reaction Ta((CH3)3CN)(N(CH3)2)2(NH3)* → Ta((CH3)3CN)(N(CH3)2)2(NH2)* + H* on N-terminated ε-TaN(10-11) by r²SCAN+rVV10//rev-vdW-DF2 (remark: this method puts whole depositions too far uphill) -> reaction energy (each species adsorbed separately) -1.19 eV